Calculated properties

| Compound | Case | Functional | Longest Cl-Si bond length in the adsorbate [Å] | Intra-adsorbate Si–H bond length [Å] |
|---|---|---|---|---|
| SiHCl₃* on Mo₃Si(110) (Si-terminated) with 7.4 Br per nm² pre-adsorbed | 1.35 nm² surface supercell | rev-vdW-DF2 | 2.05 | 1.47 |